Calculated properties

With hybrid DFT (HSE06), we obtain for FrLiWO4 (I-4) a calculated E_g (direct) of 5.92 eV and a calculated E_g (with SOC) of 5.91 eV.
Calculations on FrAlF₄·2H₂O (C2/c) with hybrid DFT (HSE06) yield a calculated E_g (direct) of 8.31 eV, a calculated E_g (with SOC) of 8.15 eV and a calculated lowest direct energy gap with spin–orbit effects of 8.27 eV.
With hybrid DFT (HSE06), we obtain for copper hydroxyfluoride (P2₁/c) a calculated E_g (direct) of 4.29 eV.
With hybrid DFT (HSE06), we obtain for CeCs₂Np₃O₁₂ (R3̄m) a calculated E_g (direct) of 3.51 eV.
With hybrid DFT (HSE06), we obtain for At₆Cs₂NaPu (Fm3̄m) a calculated E_g (direct) of 2.63 eV.
With DFT (r2SCAN), we obtain for Ag₂S₄SnTi (Pmn2₁) a calculated E_g (direct) of 1.38 eV and a calculated E_g (with SOC) of 1.30 eV.
Calculations on C₁₂H₁₂CoN₈O₂ (P2₁/c) with hybrid DFT (HSE06) yield a calculated E_g (direct) of 3.59 eV.
Calculations on AuKO₈S₂ (P1̄) with DFT (r2SCAN) yield a calculated E_g (direct) of 2.35 eV and a calculated E_g (with SOC) of 2.25 eV.
With hybrid DFT (HSE06), we obtain for CsZnVCl6 (C2) a calculated E_g (direct) of 3.04 eV.
Calculations on NaFeO3 (R-3) with hybrid DFT (HSE06) yield a calculated E_g (direct) of 2.73 eV.
Calculations on Br₂C₃Ca₃ (Cmcm) with hybrid DFT (HSE06) yield a calculated E_g (direct) of 2.05 eV and a calculated E_g (with SOC) of 1.97 eV.
Calculations on K₂Na₂O₆Os (C2/m) with hybrid DFT (HSE06) yield a calculated E_g (direct) of 2.52 eV, a calculated E_g (with SOC) of 2.45 eV and a calculated lowest direct energy gap with spin–orbit effects of 2.45 eV.